DFT results

Compound & Case & Method & Remark & Result \\
\hline
tetragonal ZnGeAs$_2$ (110)/cubic YNiBi (110) & - & r2SCAN+rVV10 & - & work of separation 1.42 J/m²; shortest distance across 2.35 Å; interface dipole 1.15 eV \\
Be/InP (110) contact & - & r2SCAN & - & interface energy 1.63 J/m² \\
trigonal CaCd$_2$As$_2$ (0001)/rhombohedral TlErS$_2$ (0001) interface & - & r2SCAN+rVV10 with HSE06 band edges & 4f levels left out & valence offset (film less substrate) 0.03 eV; conduction offset (film less substrate) -0.88 eV \\
monoclinic As$_2$Te$_3$ (201)/β-Lu$_2$Si$_2$O$_7$ (110) interface & - & r2SCAN+rVV10 with HSE06 band edges & - & valence offset (film less substrate) 3.07 eV; conduction offset (film less substrate) -2.99 eV \\
interstitial chlorine at an abrupt SiO$_2$/Si(110) interface & 1.59 × 10¹⁴ atoms per square centimeter & r2SCAN & another sort of site lies lower; a nearly equal site gives another shift; energies inside the oxide are probably several eV too high; a lone dopant may differ; an idealized interface; this method failed its lab check & energy relative to the main interface site (as an interstitial, in the interior of Si) 2.12 eV; energy relative to the main interface site (in place of O, in the interface) -1.11 eV; energy relative to the main interface site (as an interstitial, in the interface) 0.00 eV; energy relative to the main interface site (in place of O, in the interior of SiO2) 0.54 eV; energy relative to the main interface site (as an interstitial, in the interior of SiO2) 1.21 eV \\
hexagonal Ti (10-11) on a tetragonal PbTiO$_3$ (100) substrate & - & r2SCAN+rVV10 with HSE06 band edges & this method failed a lab check: a barrier's change between two metals on one substrate & electron barrier 0.16 eV; hole barrier 2.70 eV \\
a-P$_{0.8}$La$_{0.2}$O$_{2.3}$ on 1L MoS$_2$ & - & r2SCAN with hybrid band edges & a learned potential made the glass; this method failed its lab check & electron barrier 3.267 eV; hole barrier 3.674 eV \\
hexagonal MoC (10-10)/rhombohedral Ge$_4$As$_2$Te$_7$ (0001) & - & r2SCAN+rVV10 & this method failed a lab check: work of separation & work of separation 0.72 J/m² \\
amorphous B0.7La0.3O1.5 on 4H-SiC & - & r2SCAN with hybrid band edges & a learned potential made the glass; this method failed a lab check: barrier for electrons & electron barrier 2.195 eV \\
α2-Ti$_3$Al (10-10)/cubic NbC (100) & - & r2SCAN+rVV10 & - & work of separation 3.32 J/m²; shortest distance across 2.07 Å; contact potential -0.13 eV \\
Fm-3m Rh(111) on P3221 SiO2(10-10) & - & r2SCAN+rVV10 & - & shortest distance across 2.12 Å \\
a-AlGaO$_3$ on 1L MoTe$_2$ & - & r2SCAN with hybrid band edges & a learned potential made the glass; this method failed its lab check & electron barrier 0.50 eV; hole barrier 3.954 eV \\
Ru$_2$Si/Si (001) contact, with interfacial Y & - & r2SCAN & - & interface energy -0.48 J/m² \\
Cmcm NbB(001) on P31c Si3N4(10-10) & - & r2SCAN+rVV10 with HSE06 band edges & this method failed a lab check: a barrier's change between two metals on one substrate & electron barrier 4.31 eV; hole barrier 1.84 eV \\
P-31m CdAs2O6(10-12) on Fm-3m BaSe(100) & - & r2SCAN+rVV10 with HSE06 band edges & - & valence offset (film less substrate) -2.14 eV; conduction offset (film less substrate) -0.59 eV \\
tetragonal Hf$_5$Te$_4$ (110)/M'-GdTaO$_4$ (001) & - & r2SCAN+rVV10 & this method failed a lab check: work of separation & work of separation 0.89 J/m² \\
tetragonal CoPt (001)/cubic InAs (100) & - & r2SCAN+rVV10 & - & shortest distance across 2.45 Å; interface dipole -0.34 eV \\
Ag (001)/Mo-terminated Mo$_2$B (001) & - & r2SCAN+rVV10 & - & work of separation 2.94 J/m²; work of adhesion (at most twice the metal's surface energy) 2.59 J/m²; contact angle 0 degrees; spacing 2.23 Å \\
PbPd gate electrode on a-ZrO$_2$ & - & r2SCAN & a learned potential made the glass; this method failed a lab check: effective work function on HfO₂ & effective work function 4.198 eV \\
TaC/6H-SiC (000-1) contact & - & r2SCAN & - & interface energy 1.89 J/m² \\
P-62m Pd2Si(11-21) on Pm-3m ScPd3(111) & - & r2SCAN+rVV10 & - & work of separation 3.48 J/m²; shortest distance across 2.29 Å; contact potential 0.56 eV \\
Mg$_{0.5625}$Cd$_{0.4375}$Se/Cd$_{0.75}$Hg$_{0.25}$S heterojunction on InP(001) & - & HSE06+SOC & - & electron barrier from the first layer into the second -0.869 eV; hole barrier from the first layer into the second 0.021 eV; computed first layer's gap 2.450 eV; computed second layer's gap 1.602 eV \\
In0.4375Ga0.5625As0.3125P0.6875/In0.375Ga0.625P on GaAs(001) & - & HSE06+SOC & - & electron barrier from the first layer into the second 0.184 eV; hole barrier from the first layer into the second 0.202 eV; computed first layer's gap 1.565 eV; computed second layer's gap 1.951 eV \\
InP/In$_{0.625}$Ga$_{0.375}$As$_{0.8125}$P$_{0.1875}$ heterojunction on AlAs$_{0.5}$Sb$_{0.5}$(001) & - & HSE06+SOC & - & electron barrier from the first layer into the second -0.298 eV; hole barrier from the first layer into the second -0.362 eV; computed first layer's gap 1.334 eV; computed second layer's gap 0.674 eV \\